Simulation summary

According to PBEsol, Ni3AgCuGa3 [Pmm2] (biaxially strained by +1.5% in the (100) plane) has a volume of 13.0 Å³/atom.

According to PBEsol, Pb4GeSTe4 [I4mm] has a volume of 30.9 Å³/atom.